compound; case; functional; remark; result
reaction MoCp(CO)2(NO)* → Mo(CO)2(NO)* + (Cp)* on Mo(110) precovered with 11.4 H per nm²; 1.75 nm² cell; RPBE//rev-vdW-DF2; "an adsorbed state may be short-lived; DFT didn't follow the whole path"; E_TS − E_IS, with the adsorbed reactant as initial state 4.46 eV
loss of one H atom from adsorbed CH₃CH₂CH₃ to the Ru(0001) surface, leaving CH₃CH₂CH₂* and H*; -; optB88-vdW//rev-vdW-DF2; the same calculation in rev-vdW-DF2 missed its lab check; "E_TS − E_IS, with the adsorbed reactant as initial state 0.76 eV; saddle-point energy with respect to the gaseous reactant 0.29 eV"
the reaction SiF3CH3* → SiF2CH3* + F* on Si-terminated tetragonal MoSi2(112); -; rev-vdW-DF2; this method missed its lab check; "E_TS − E_IS, with the adsorbed reactant as initial state 1.00 eV; saddle-point energy with respect to the gaseous reactant 0.69 eV"
splitting of surface-bound Rh(C₂H₄)(acac) into Rh(C₂H₄)* and acac* at Rh(111); acac: acetylacetonate; r2SCAN+rVV10//rev-vdW-DF2; "the same calculation in rev-vdW-DF2 missed its lab check; the slab's lower magnetic state isn't used"; E_TS − E_IS, with the adsorbed reactant as initial state 0.31 eV